First-principles data

formula & space group & case & functional & result \\
\hline
(100)-oriented perovskite InBiO$_{3}$ surface & Pna2$_{1}$, No. 33 & 11.9 Å film & HSE06 & mean distance to the nearest neighbour 2.111 Å; distance between the film's outermost nuclei 11.15 Å; shortest distance between two atoms 2.021 Å \\
(110)-oriented AgAt surface & F-43m, No. 216 & 11.7 Å film & r²SCAN & mean distance to the nearest neighbour 2.904 Å; distance between the film's outermost nuclei 9.269 Å; shortest distance between two atoms 2.866 Å \\
LaY4P5 & Immm & (100) surface, 8.0 Å film & r²SCAN & mean distance to the nearest neighbour 2.731 Å; distance between the film's outermost nuclei 6.223 Å; shortest distance between two atoms 2.669 Å \\
Al5P2AsSb2 & R3m & (11-20) surface, 4.1 Å film & HSE06 & mean distance to the nearest neighbour 2.399 Å; distance between the film's outermost nuclei 3.021 Å; shortest distance between two atoms 2.285 Å \\
CsVCl6 & F-43m & (110) surface, 14.2 Å film & HSE06 & mean distance to the nearest neighbour 2.409 Å; distance between the film's outermost nuclei 14.31 Å; shortest distance between two atoms 2.204 Å \\
(10-10)-oriented ZnMg$_{5}$ surface & R32, No. 155 & 6.2 Å film & r²SCAN & mean distance to the nearest neighbour 2.759 Å; distance between the film's outermost nuclei 5.094 Å; shortest distance between two atoms 2.651 Å \\
(010)-oriented ordered Mg$_{0.2}$Zn$_{0.8}$O surface & Immm, No. 71 & 4.3 Å film & HSE06 & mean distance to the nearest neighbour 2.107 Å; distance between the film's outermost nuclei 2.192 Å; shortest distance between two atoms 2.073 Å \\
(311)-oriented fcc Pd surface & - & 5.8 Å film & r²SCAN & mean distance to the nearest neighbour 2.681 Å; distance between the film's outermost nuclei 4.532 Å; shortest distance between two atoms 2.679 Å \\
ordered InSe$_{0.75}$S$_{0.25}$ & Pm, No. 6 & 2D sheet, 1 layer & HSE06+D3 & mean distance to the nearest neighbour 2.602 Å; height between the outermost atoms 5.397 Å; lattice constant a 3.985 Å; lattice constant b 13.80 Å \\
(100)-oriented BiIrSb surface & P2$_{1}$/c, No. 14 & 18.3 Å film & r²SCAN & mean distance to the nearest neighbour 2.641 Å; distance between the film's outermost nuclei 16.58 Å; shortest distance between two atoms 2.524 Å \\
La3RhSe2 & I4/mmm & (001) surface, 8.9 Å film & r²SCAN & mean distance to the nearest neighbour 2.866 Å; distance between the film's outermost nuclei 6.199 Å; shortest distance between two atoms 2.640 Å \\
(110)-oriented PdRb$_{2}$F$_{3}$Cl surface & Amm2, No. 38 & 5.3 Å film & HSE06 & mean distance to the nearest neighbour 2.209 Å; distance between the film's outermost nuclei 4.912 Å; shortest distance between two atoms 1.957 Å \\